First-principles data

[DD-RSH-CAM with spin-orbit coupling] monoclinic AgAsO2 in No. 5: calculated band gap = 4.8 eV
[HSE06+D3] orthorhombic P4O3 in No. 62: formation energy = -0.9 eV per atom